Formula	Symmetry	System	Method	Surface energy γ [J m⁻²]
SmTlTe<sub>2</sub>(11-20)	R-3m	4.5 Å thick	GGA-PBEsol	0.44